Computed values

[strained cells' stresses (r2SCAN)] MgZrO3 (space group R3c): longitudinal modulus CL as entered in AMSET = 280 GPa
[strained cells' stresses (r2SCAN)] sulvanite Cu3NbTe4 (space group P-43m), temperature: 600, bands: hse06, carriers: holes, doping: 19: longitudinal modulus CL as entered in AMSET = 65 GPa
[strained cells' stresses (r2SCAN+rVV10)] TlYP2Se6 (space group P21): longitudinal modulus CL as entered in AMSET = 50 GPa
[strained cells' stresses (r2SCAN)] CuAu-ordered CuInS2 (space group P-4m2): longitudinal modulus CL as entered in AMSET = 110 GPa
[strained cells' stresses (r2SCAN)] CaZn2P2 (space group P-3m1), temperature: 600, bands: hse06, carriers: holes, doping: 19: longitudinal modulus CL as entered in AMSET = 142 GPa
[strained cells' stresses (r2SCAN)] Cu2InGaTe4 (space group I-4): longitudinal modulus CL as entered in AMSET = 81 GPa